First-principles data

As2MnV (space group P-3m1)
functional: PET-OMat-S (machine-learned potential)
bulk modulus: 103 GPa

antiperovskite CCo3Zn
functional: DFT (PBE)
bulk modulus: 221 GPa